{"compound": "AB-type Ir-on-Ir(111) thermal ALD (A = Ir(acac)3, B = CH₃CH₂OH)", "system": "doses: 10 Pa for 2 s then 100 Pa for 10 s, with 5 s purges, acac: acetylacetonate", "method": "a mean-field microkinetic model on RPBE//rev-vdW-DF2 (worse than guessing on published processes)", "remark": "this model missed its lab check; the model has no sink for the precursor's carbon, so any that stays limits growth; no growth of Ir, with solid C favoured; that may be false, as this functional puts deposition too far uphill", "net GPC (Ir, 400 °C) [atoms/nm²]": 0.00}